Simulation summary

1. LuScFe8B2 (P6/mmm): DFT (r2SCAN) V/N 12.6 A^3/atom
2. SnV2O5 (C2/c): r2SCAN+U highest magnetic moment on any atom 1.46 Bohr magnetons, magnetisation μ_0M 0.00 T, energy advantage of parallel spin alignment over the best alternative arrangement -30 meV per magnetic atom
3. RbSbO3 (Pn-3): hybrid DFT (HSE06) calculated VBM–CBM gap 3.62 eV
4. K2Mg3SiAs4 (C222): hybrid DFT (HSE06) calculated VBM–CBM gap 1.59 eV